gaseous PtHMe(cod)⁻, doublet, anion of: (1,5-cyclooctadiene)hydrido(methyl)platinum by ωB97X-D3(BJ) (remark: the ion is at best metastable) -> zero point energy (ZPE) 6.100 eV
gaseous Cr(OAc)3⁺, triplet, cation of: tris(acetato)chromium by ωB97X-D3(BJ) -> zero point energy (ZPE) 4.242 eV
gaseous Zr(SiMe3)(OMe)3, name: trimethoxo(trimethylsilyl)zirconium by ωB97X-D3(BJ) -> zero point energy (ZPE) 6.426 eV
gaseous BCl2(hfac)⁻, doublet, anion of: dichloro(hexafluoroacetylacetonato)borane by ωB97X-D3(BJ) -> zero point energy (ZPE) 2.000 eV